{"compound": "polar Pca2₁ phase of Hf0.5Zr0.5O2 with 3.12 cat.% Al and F on 1.56% of anion sites", "system": "fully relaxed at zero stress, one Zr16Hf15AlO63F special quasirandom structure, uniform switching path that exchanges the polar and spacer layers", "method": "DFT (LDA)", "remark": "not checked against measurements; the band's highest image may be no saddle; another path to the same state is lower", "ferroelectric switching energy barrier [meV per formula unit]": 129.4}
{"compound": "polar orthorhombic (Pca21) Hf0.5Zr0.5O2 with Ga on 6.25% of the cation sites and compensating vacancies on 1.56% of the O sites", "system": "(001) film at -2% biaxial strain, one quasi-random Hf15Zr15Ga2O63 cell, uniform polarization reversal with oxygen crossing the cation planes, through Pbcm", "method": "DFT-PBEsol", "remark": "not checked against measurements", "ferroelectric switching energy barrier [meV per formula unit]": 121.7, "ΔE(reversed − initial), same dopant site occupancy [meV per formula unit]": 8.2, "half of the polarisation reversal 2P_s along the c-axis [μC cm⁻²]": 69.4}
{"compound": "wurtzite AlN with Zn on 8.33% of the cation sites and Ti on 8.33% of the cation sites", "system": "stress-free, one quasi-random Al40Zn4Ti4N48 cell, lowest unconstrained path found for polarization reversal in 48 formula units", "method": "HSE06 on r2SCAN+rVV10 geometries", "remark": "not checked against measurements", "ferroelectric switching energy barrier [meV per formula unit]": 77.1}
{"compound": "Ce-substituted Pca2₁ ZrO2, 6.25% of cation sites", "system": "uniform switching with polar-spacer interchange, (111) film, ε_biax = -3%, one quasirandom Zr30Ce2O64 cell", "method": "HSE06 on r2SCAN+rVV10 geometries", "remark": "not checked against measurements; the path passes a structure below both polar states", "ferroelectric switching energy barrier [meV per formula unit]": 5.1}
{"compound": "Y-substituted wurtzite Al0.75Sc0.25N (16.7% cation-site substitution)", "system": "biaxially strained (+3%) (0001) film, single Al28Sc12Y8N48 SQS, coherent polarization reversal through the layered hexagonal phase", "method": "DFT-PBEsol", "remark": "not checked against measurements", "ferroelectric switching energy barrier [meV per formula unit]": 64.9, "ΔE(reversed − initial), same dopant site occupancy [meV per formula unit]": 3.1}
{"compound": "B-substituted wurtzite Al0.67Sc0.33N (16.7% cation-site substitution)", "system": "stress-free, single Al24Sc16B8N48 special quasirandom structure, collective polarization reversal through the hexagonal-BN-like intermediate", "method": "DFT (LDA)", "remark": "not checked against measurements", "ferroelectric switching energy barrier [meV per formula unit]": 154.8, "ΔE(reversed − initial), same dopant site occupancy [meV per formula unit]": 35.4}
{"compound": "wurtzite GaN with compensating vacancies on 4.17% of the cation sites and compensating vacancies on 4.17% of the N sites", "system": "stress-free, Ga46N46 cell, lowest unconstrained path found for polarization reversal in 48 formula units", "method": "DFT (LDA)", "remark": "not checked against measurements", "ferroelectric switching energy barrier [meV per formula unit]": 88.6}
{"compound": "wurtzite-structure AlN with an overall cation-site Sc fraction of 41.7% and the dopants filling adjacent cation layers along c in turn", "system": "free of stress, Al28Sc20N48 per cell, coherent 180° polarization switching through the hexagonal layered form", "method": "DFT (LDA)", "remark": "not checked against measurements", "ferroelectric switching energy barrier [meV per formula unit]": 30.2, "ΔE(reversed − initial), same dopant site occupancy [meV per formula unit]": -7.2}